According to r2SCAN, P_Si substitutional defect at a 90° Shockley partial with Si core in silicon carbide (#216) (Burgers vector 1/6⟨112⟩, line along ⟨110⟩, glide plane (111), core structure: glide set, with the double-period reconstruction, one defect per 12.3 Å of line) (remark: this method missed its lab check in Si) has a binding energy to the dislocation (positive = attractive) at a Fermi level 0.52 eV above the VBM of 0.72 eV and a binding energy to the dislocation (positive = attractive) at a Fermi level 1.72 eV above the VBM of 0.72 eV.
At the dielectric-dependent r2SCAN hybrid on r2SCAN geometries level, Si on P's site at the In core of the 90° Shockley partial in InP (F-43m) (Burgers vector 1/6⟨112⟩, line along ⟨110⟩, glide plane (111), core structure: glide set, with the double-period reconstruction, one defect per 16.7 Å of line) (remark: the same calculation in r2SCAN missed its lab check in Si; includes the potential of a charged line, which depends on the cell) shows a binding energy to the dislocation, positive if they attract, Fermi level 64% of the way up the gap, charge +1 at the core and -1 in the bulk of 0.49 eV.